First-principles data

hydroxylated rutile SnO2(110) with terminal OH at 4.7 nm⁻² and bridging OH at 4.7 nm⁻², reaction O-H* + Sn(OMe)4 → O-Sn(OMe)3* + MeOH (first ligand exchange), in-plane supercell area 1.29 nm² | r2SCAN+rVV10 (remark: not checked against measurements; other bonds change too; sensitive to the slab's thickness) | ΔE_ads before reaction (negative if bound) -1.99 eV | overall reaction energy, from separated reactants to separated products -0.79 eV | reaction energy from separated reactants to adsorbed products, before desorption -1.52 eV | desorption energy of the gaseous product 0.74 eV
first intermediate in the aqueous cleavage of the Si-O bond of Si(OH)3-OH by water, 4 further explicit waters, in pure water, associative path; at this point: adduct | ωB97M-V/SMD//B3LYP-D4 | bond order (Wiberg) of the Si–O linkage to the departing fragment 0.55 | intrinsic atomic orbital partial charge on the central silicon atom 1.86 e | intrinsic atomic orbital (IAO) charge of the departing oxygen -0.91 e
aqueous cleavage of the Si-H bond of Si(OH)-H on an edge of a ten-atom cage cut from silicon and capped with H, as on a (100) face (a cluster model of silicon) by HF with H3O⁺, associative reaction path, 1 M etchant as a preformed complex, 3 added explicit waters | ωB97M-V/SMD//B3LYP-D4 (remark: this method missed its lab check) | free energy of the pre-reaction complex with respect to the isolated reactants at 25 °C 19.4 kJ mol⁻¹ | G_rel of the Si–F bond-forming, H-transfer transition state TS1 (25 °C, zero at separated reactants) 35.2 kJ mol⁻¹ | free energy ΔG of the reaction intermediate referenced to infinitely separated reactants (adduct, 25 °C) 34.5 kJ mol⁻¹ | ΔG‡ of TS2 measured from the separated reactants at 25 °C (Si–H scission and 2 H transfers) 73.0 kJ mol⁻¹ | Gibbs free energy of the product complex relative to the separated reactants at 25 °C -71.9 kJ mol⁻¹
amorphous InZnO_x (In/Zn = 1/1), O atom (bonded to 1 In and 3 Zn; 2.59 Å from the defect) at an O vacancy with one H 2.2 Å away (charge -1; as H on metal; the missing O was bonded to 2 In and 1 Zn; the metals nearest to the vacant site are Zn at 1.7 Å, In at 1.7 Å, In at 1.9 Å, Zn at 3.1 Å and Zn at 3.5 Å) | LAK on r2SCAN geometries (remark: such values missed their lab check; a learned potential made the glass; it may ionize in a larger cell; metals trap two of the electrons, and in HSE06 such forms are almost never as stable as charge +1) | ¹⁷O C_Q 3.53 MHz
substitutional As on the Ga site near the interface of Al2O3 on cation-terminated In0.5Ga0.5As(001), 3.1 Å into the In0.5Ga0.5As from interface 1, the upper cation-terminated (001) face of In0.5Ga0.5As against Al2O3, at a site bonded to 4 As, Fermi level at the VBM of In0.5Ga0.5As, against grey As and α-Ga | HISS (remark: one site in one model; the defect moves or rebonds away from this site; a hybrid's energy for a metal is a doubtful reference; not checked against measurements) | E_form(q = 0) 2.32 eV
elementary step AlClF* → AlF* + Cl* on D0₂₃-type ZrAl3(110) with Al termination | r2SCAN+rVV10//rev-vdW-DF2 (remark: the same calculation in rev-vdW-DF2 missed its lab check) | reaction barrier measured from the adsorbed reactant 0.46 eV
polar orthorhombic (Pca21) ZrO2 with Zn on 6.25% of the cation sites and Mo on 6.25% of the cation sites, stress-free, one quasi-random Zr28Zn2Mo2O64 cell | r2SCAN+rVV10 (remark: not checked against measurements) | theoretical energy gap (counting any defect levels) 2.20 eV
a-In–Ga–Zn–O with cation ratio In:Ga:Zn = 2:3:1, O atom (bonded to 2 In and 1 Ga; 3.55 Å from the defect) at interstitial H (charge -1; as H on metal; nearest metals Ga at 1.6 Å, In at 2.0 Å, Zn at 3.0 Å, Ga at 3.1 Å and In at 3.5 Å) | HSE06 on r2SCAN geometries (remark: such values missed their lab check; a learned potential made the glass; usually not the lowest form at this charge; includes a lasting rearrangement of the glass) | ¹⁷O C_Q 5.45 MHz